Calculated properties

AsBiLi₂Mg₂ in P-4m2, tetragonal; RPA@r²SCAN (remark: doubtful: it includes the strain energy of another functional's geometry); energy of mixing from LiMgAs and LiMgBi in the F-43m structure: 29.23 meV/atom
MoNbS₈W₂ in Pmm2, orthorhombic, Bi substitutional on W (BiW) (site 2 of 2), 1 of 4 replaced; PBEsol (remark: doubtful: it includes the strain energy of another functional's geometry); substitution energy: 5.94 eV